Simulation summary

Formula & Case & Method & Remark & Result \\
\hline
polar o-phase (Pca21) ZrO2 (001) film with 3 layers of metal ions and vacuum on both sides & P along c, adsorption of 1 OH⁻ on the P+ surface and 1 H⁺ on the P− surface per 27 Å² & r2SCAN+rVV10 & not checked against measurements & surface energy (mean of both faces, relative to the crystal and free H2O at 0 K) 1.40 J/m2; energy relative to the bulk monoclinic (P21/c) phase and free H2O at 0 K 811.8 meV per cation; energy of the crystal that it was cut from relative to the bulk monoclinic (P21/c) phase 34.8 meV per cation \\
m-HfO2 (010) slab in vacuum (P21/c, 6 cation layers) & equilibrium in-plane lattice, per-area values based on the as-cut area, adsorbate-free & r2SCAN on r2SCAN+rVV10 geometries & not checked against measurements & surface energy (mean of both faces) 1.52 J/m2; energy relative to the bulk monoclinic (P21/c) phase 417.8 meV per cation; magnitude of the difference between its faces' vacuum levels 0.00 eV \\
a free-standing (110) film of 4 cation layers cut from rutile (P42/mnm) TiO2 & 2×1 cell, with 5 H2O taken up on each face per 38 Å² cell & r2SCAN on r2SCAN+rVV10 geometries & the same calculation in r2SCAN+rVV10 missed its lab check & surface energy (mean of both faces, relative to the crystal and free H2O at 0 K) -0.91 J/m2; energy change from the bare film (per H2O taken up, negative if favorable) -0.718 eV \\
3-cation-layer free-standing (10-10) slab of hexagonal wurtzite AlN (P63mc) & clean surface & LDA on r2SCAN+rVV10 geometries & not checked against measurements; it may have no barrier to the lower form; only metastable & surface energy (mean of both faces) 2.44 J/m2; energy relative to the bulk wurtzite (P63mc) phase 782.7 meV per cation; magnitude of the difference between its faces' vacuum levels 0.01 eV \\